First-principles data

| Crystal | System | Theory | Remark | Reverse activation barrier, largest minimum-to-saddle rise [eV] |
|---|---|---|---|---|
| α-cristobalite SiO2(101) with 4.9 single silanols per nm² | reaction O-Zr(C5H5)(NMe2)2* + NH3 → O-Zr(C5H5)(NH2)(NMe2)* + HNMe2 (co-reactant's ligand exchange; following O-H* + ZrCp(NMe2)3 → O-Zr(C5H5)(NMe2)2* + HNMe2; the grafted Zr is bonded to one O of the surface), 1.63 nm² cell | HSE06-D3(BJ)//r2SCAN+rVV10 | r2SCAN+rVV10 missed its lab check on barriers; a barrierless path may exist; a higher saddle may lie on the way; a lower path may exist; other bonds change too | 0.34 |